| formula | space group | method | crystallographic density D_x [g cm⁻³] | mean nearest-neighbour (NN) spacing [Å] | unit-cell parameter a [Å] | lattice parameter b [Å] | lattice constant c [Å] | average distance from Au to its 8 nearest neighbors [Å] |
|---|---|---|---|---|---|---|---|---|
| orthorhombic CuAuSn8 | No. 21 | r2SCAN | 8.123 | 2.796 | 6.408 | 12.00 | 6.435 | 2.893 |